VCrP2 (space group Imm2), (010) surface, slab thickness = 4.7 Å by DFT (PBE) (remark: doubtful) => avg. NN distance rNN 2.294 Å, film thickness measured between the outermost atomic centers 3.440 Å, separation of the closest pair of atoms 2.222 Å
gold (space group Cmcm), +0.8% biaxial strain in the (11-20) plane by DFT (PBE) (remark: doubtful) => lattice parameter a 2.871 Å
ZnMg2O3 (space group P-3m1), (10-10) surface, slab thickness = 7.8 Å by PBE+D3(BJ) => ionisation energy 3.98 eV
GeSi2N4 (space group P21/m), (010) surface, slab thickness = 5.9 Å by PBE0@PBE => ionisation energy 7.43 eV
Ti2NbCN2 (space group Immm), (001) surface, 18.3 Å film by SevenNet-l3i5 (machine-learned potential) => surface formation energy 2.09 J/m^2
Pt2Rh (space group P-3m1), Au atom occupying a Rh lattice site, +1.5% equibiaxial strain in (0001) ∥ cubic {111}, replacing 1 in every 9 by WC (remark: doubtful: the average over energy may be far from the value at the Fermi level itself, and can even change the other way) => density of electronic states g(E) within roughly 0.4 eV on either side of the Fermi level 1.656 states/eV per atom
α-quartz BeF2 (space group P3121), O substituting for F, 16.7% O by r2SCAN meta-GGA (remark: doubtful: two programs disagree under PBEsol) => atomic volume change ΔΩ/Ω0 1.596 %
trigonal Se (space group P3121) by DFT (PBE) => lattice parameter a 4.506 Å, unit-cell parameter c 5.050 Å, ρ 4.430 g cm⁻³, avg. NN distance rNN 2.404 Å, average nearest-neighbor distance around Se (CN = 2) 2.404 Å; vs experiment: a = 4.366, c = 4.959 Å (grey hexagonal), density = 4.79 g/cm³ (hexagonal (metallic))
Hg2K (space group Imma), neutral K vacancy, 24-atom simulation cell by r2SCAN meta-GGA => density of electronic states g(E) within roughly 0.4 eV on either side of the Fermi level 0.452 states/eV per atom
GeBiSbTe4 (space group R3m), freestanding sheet, layer count 2 by rev-vdW-DF2 => avg. NN distance rNN 3.004 Å, thickness d from the bottommost to the topmost atom 25.15 Å, average interlayer distance d 13.98 Å
HfSnS4 (space group C2/m), sheet, 2 layers by vdW-DF-cx => electron affinity 6.33 eV
SnRbCsI6 (space group F-43m), Al atom occupying a Sn lattice site, 1/4 substitution by MACE-MPA-0 (machine-learned potential) => ΔE_sub -0.30 eV
Pd (space group Fm-3m) by r2SCAN meta-GGA (remark: doubtful) => density of electronic states g(E) within roughly 0.4 eV on either side of the Fermi level 1.578 states/eV per atom
Pd2SrGe2 (space group I4/mmm), (100) surface, slab thickness = 6.5 Å by DFT (PBEsol) => workfunction 3.70 eV
NbMoAs2 (space group Imm2) by DFT-LDA => density of electronic states g(E) within roughly 0.2 eV on either side of the Fermi level 0.489 states/eV per atom, average electron speed at the Fermi level 4.192 10⁵ m/s
HgCdMgTe3 (space group Imm2) by PET-MAD-S 1.6 (machine-learned potential) => cell volume per atom 34.8 A^3/atom